DFT results

* MgAg5 (C2/m): r²SCAN nearest neighbours (Ag–Ag) 2.91 Å, nearest neighbours (Mg–Ag) 2.91 Å
* Mg5PdPt6 (Immm): r²SCAN permittivity at 633 nm (ε1) -6.8, permittivity at 633 nm (ε2) 18
* Mg5In4Bi (P4/mmm): r²SCAN electrons per atom (filled shells, Bi 6p) 4.1, band centre from the Fermi level (filled shells, Bi 6p) -3.09 eV
* C14H12CdN4OS2 (C2/c): HSE calculated band gap 4.08 eV
* BaSnGe (P3m1): r²SCAN shear modulus 26.2 GPa, Young's modulus 65.0 GPa, Poisson ratio 0.24, density 5.69 g/cm³, hydrostatic bulk modulus 41.2 GPa, universal anisotropy index 1.4
* ScRu6P4 (P-6m2): r²SCAN mean Bader basin volume (Sc) 10.5 Å³, mean Bader basin volume (Ru) 14.4 Å³, mean Bader basin volume (P) 13.3 Å³
* C13H14AgBF4N2S2 (P-1): r2SCAN+rVV10 mean Bader basin volume (Ag) 22.6 Å³, mean Bader basin volume (B) 1.0 Å³, mean Bader basin volume (C) 9.6 Å³, mean Bader basin volume (N) 12.6 Å³, mean Bader basin volume (H) 5.9 Å³, mean Bader basin volume (S) 24.5 Å³
* ThCrB4 (Pbam): r²SCAN (remark: metallic, and in good metals electrons carry most of the heat) bulk over shear modulus 1.14, longitudinal sound speed 7.42 km/s, transverse sound speed 4.72 km/s, mean sound speed 5.19 km/s, Debye temperature 700 K, minimum lattice thermal conductivity 1.9 W/(m K)
* Fe2Al (Cmcm): r²SCAN magnetic moment 1.66 μB/atom
* Y4In3Ga (Pmm2): r²SCAN volume 27.2 Å³/atom
* CsEuZnS3 (Cmcm): r2SCAN+rVV10 calculated whole band gap of the insulating spin 3.48 eV
* CsRbCoBr4 (P21/m): r2SCAN+U+rVV10 formation energy -1.49 eV/atom